DFT results

ZrS2/In2Te3 heterobilayer with polar α-In2Se3-type In2Te3, 2×2 on √3×√3 cells, rotated by 30°, the polar layer strained to fit by r²SCAN+rVV10 (remark: not checked against measurements) -> biaxial strain of the α-In2Se3-type In2Te3 layer -1.82 %, absolute electrostatic potential step across an isolated α-In2Se3-type In2Te3 layer on this lattice 1.028 V, in-plane biaxial strain of the ZrS2 layer 0.00 %
SnSe2/In2Te3 heterobilayer with polar α-In2Se3-type In2Te3, 2×2 on √3×√3 cells, rotated by 30°, the polar layer strained to fit by r²SCAN+rVV10 (remark: not checked against measurements) -> biaxial strain of the α-In2Se3-type In2Te3 layer 1.89 %, absolute electrostatic potential step across an isolated α-In2Se3-type In2Te3 layer on this lattice 0.975 V, in-plane biaxial strain of the SnSe2 layer 0.00 %